Calculated properties

Formula  Symmetry  Theory  top of the phonon spectrum, neglecting LO/TO splitting [1/cm]  Zero-point energy [eV per atom]  Molar vibrational entropy at 298 K (per mole of formula units) [J/(mol K)]
Ti5P3  Pnma, No. 62  rev-vdW-DF2  451  0.048  186.8
delta-Ni2Al3  -  rev-vdW-DF2  387  0.045  120.1